Calculated properties

[DFT-r2SCAN] CdTe (F-43m), in compression along [100], other stresses relaxed: smallest eigenvalue ρv² of the acoustic tensor under 20% compressive strain = 3.6 GPa, smallest eigenvalue ρv² of the acoustic tensor under 26% compressive strain = 4.2 GPa, smallest eigenvalue ρv² of the acoustic tensor under 28% compressive strain = 4.9 GPa
[DFT-r2SCAN] amorphous indium gallium zinc oxide with an atomic ratio of In:Ga:Zn = 1:1:2, Zn atom (bonded to 4 O; 2.99 Å from the defect) at interstitial H (charge -1; as a hydroxyl; nearest metals Zn at 2.2 Å, In at 2.4 Å, Zn at 2.4 Å, Zn at 2.7 Å and Zn at 3.0 Å) (remark: such values missed their lab check; a learned potential made the glass; it may ionize in a larger cell; metals trap two of the electrons, and in HSE06 such forms are almost never as stable as charge +1; the sign means little, as η is near 1): ⁶⁷Zn C_Q = 20.6 MHz, electric field gradient asymmetry parameter = 0.91
[DFT-r2SCAN] Ti₂CN (I4₁/amd), Zr diffusing by the vacancy mechanism, ordered alloy, substitutional on the Ti site, paired with a Ti vacancy: Bader charge of Zr in the lowest-energy configuration = 2.08 e, magnetic moment of Zr in the lowest-energy state = 0 μB, relaxation volume Ω_rel of the lowest-energy state = 4.5 Å³, shortest Zr-N distance in the lowest-energy state = 2.16 Å, shortest Zr-C distance in the lowest-energy state = 2.18 Å
[LAK on r2SCAN geometries] amorphous In-Zn oxide (In:Zn = 5:1), O atom (bonded to 2 In and 1 Zn at 1.96 to 2.12 Å), defect-free, quenched sample 7 (remark: such values missed their lab check; a learned potential made the glass): ¹⁷O quadrupolar coupling constant C_Q = 2.55 MHz
[LAK on r2SCAN geometries] BAs (space group F-43m) doped with Be to 2.3×10²¹ cm⁻³ (6.25% substitution of B), neutral dopants in a periodic supercell, undoped r2SCAN lattice parameters, without SOC (remark: the same calculation in HSE06 missed its lab check): theoretical change in Eg with doping (host-like valence edge to host-like conduction edge) = -0.078 eV
[DFT-r2SCAN] amorphous indium gallium zinc oxide with an atomic ratio of In:Ga:Zn = 3:2:1, Ga atom (with a share of the trapped electrons; neighbours O at 1.84, 1.93 and 2.01 Å; nearest metal Zn at 2.39 Å; 1.67 Å from the defect) at an O vacancy with one H 3.5 Å away (charge -1; as H on metal; the missing O was bonded to 1 Ga and 3 Zn; the metals nearest to the vacant site are Zn at 1.5 Å, Ga at 1.7 Å, Zn at 2.0 Å, In at 3.3 Å and Ga at 3.5 Å) (remark: such values missed their lab check; a learned potential made the glass; metals trap two of the electrons, and in HSE06 such forms are almost never as stable as charge +1): C_Q(⁷¹Ga) = -29.9 MHz, electric field gradient asymmetry parameter = 0.87
[LAK on r2SCAN geometries] Si:Ti (Fd-3m, [Ti] = 7.7×10²⁰ cm⁻³, 1.56% of Si sites), neutral dopants in a periodic supercell, undoped r2SCAN lattice parameters, without SOC (remark: not checked against measurements): mean energy of the Ti d level in the valence band (above the valence band edge) = -0.51 eV, bottom of the Ti d level in the valence band (above the valence band edge) = -0.90 eV, top of the Ti d level in the valence band (above the valence band edge) = -0.28 eV, filling of the Ti d level in the valence band = 100 %, share on Ti of the Ti d level in the valence band = 30 %
[r2SCAN ΔSCF on HSE06 geometries] HfO₂/SiO₂ on strained Si₀.₇₅Ge₀.₂₅(001) with the in-plane lattice constant of Si, Si atom (bonded to 1 H at 1.49 Å, 2 O at 1.63 Å and 1 Ge at 2.46 Å; bonded to the added H; 0.5 Å into the amorphous SiO2 from the Si0.75Ge0.25/SiO2 interface at the channel's upper face) at interstitial H (charge 0; spin moment 1 μB; 1.4 Å into the amorphous SiO2 from the Si0.75Ge0.25/SiO2 interface at the channel's upper face) in a stack (remark: atoms' shifts narrowly missed their lab check; one small model of the interface; the alloy is an ordered stand-in; the mean of any spin-split line; the frozen core made Si's shifts 12% too large in test molecules; includes this model's interface dipole): Si 2p XPS chemical shift relative to the average binding energy inside defect-free Si₀.₇₅Ge₀.₂₅ = 2.14 eV
[transition-state theory on r2SCAN+rVV10] HfAl₂O₅ in the amorphous state, one Ar atom (remark: not checked against measurements; a learned potential made the glass; uncertain by an order of magnitude or more; a real film may be far more permeable; in some cells the top is approximate, as no saddle converged, or one of the path's saddles is unconfirmed, so the barrier may be too low, or a lower path may be missing): log10 P (P in mol m⁻¹ s⁻¹ Pa⁻¹, dilute gas, 25 °C, median of 5 cells) = -103.4, log10 P (P in mol m⁻¹ s⁻¹ Pa⁻¹, dilute gas, 200 °C, median of 5 cells) = -70.5, log10 P (P in mol m⁻¹ s⁻¹ Pa⁻¹, dilute gas, 400 °C, median of 5 cells) = -53.8
[DFT-r2SCAN] a-GaZnO (Ga:Zn = 5:1), H atom (of a hydroxyl; nearest O at 0.973 and 2.38 Å; its O has Ga at 1.89 Å (which has 4 O), Ga at 1.89 Å (3 O)) at an O vacancy holding two H (charge +2; as one H on metal and a hydroxyl; the missing O was bonded to 3 Ga; nearest metals Ga at 1.8 Å, Ga at 2.0 Å, Ga at 2.2 Å, Ga at 3.1 Å and Zn at 3.6 Å) (remark: such values missed their lab check, which had only other elements; a learned potential made the glass): C_Q (e²qQ/h) of ²H = 0.275 MHz, electric field gradient asymmetry parameter = 0.10
[PBEsol on HSE06 geometries] SiO2 on Si3N4, Si dangling bond (backed by two N and one O) with added O (charge 0; spin moment 1 μB; at the interface; nearest its centre are O at 0.8 Å, Si at 0.8 Å and N at 2.1 Å) in a stack (remark: atoms' shifts narrowly missed their lab check; one small model of the interface; a lower structure may be missing): initial-state O 1s BE with the defect minus that without it, for one atom 2.9 Å from the defect center = -0.17 eV, initial-state Si 2p BE with the defect minus that without it, for one atom 3.0 Å from the defect center = 0.05 eV, initial-state O 1s BE with the defect minus that without it, for one atom 3.1 Å from the defect center = -0.22 eV, initial-state Si 2p BE with the defect minus that without it, for one atom 3.1 Å from the defect center = -0.05 eV, initial-state O 1s BE with the defect minus that without it, for one atom 3.3 Å from the defect center = -0.14 eV, initial-state Si 2p BE with the defect minus that without it, for one atom 3.4 Å from the defect center = -0.21 eV
[HSE06+D3(BJ)] an O vacancy near the interface of amorphous Al2O3 on SnO(001), 6.1 Å into the amorphous Al2O3 from interface 2, at a site bonded to 3 Al (remark: one site in one model; shallow levels aren't counted; a lower structure may be missing): charge state stable throughout the band gap of SnO = 2 e